{"formula": "Sr3Sc2(SeO3)6", "sg": "R-3c", "xc": "r2SCAN meta-GGA", "first-neighbor distance r(Se–O) [Å]": 1.67, "first-neighbor distance r(Sc–O) [Å]": 2.10, "first-neighbor distance r(Sr–O) [Å]": 2.58}
{"formula": "Ba2Sr8Pd", "sg": "P-1", "xc": "r2SCAN meta-GGA", "first-neighbor distance r(Sr–Pd) [Å]": 3.01, "Sr–Sr nearest-neighbor distance [Å]": 4.22, "first-neighbor distance r(Ba–Sr) [Å]": 4.36}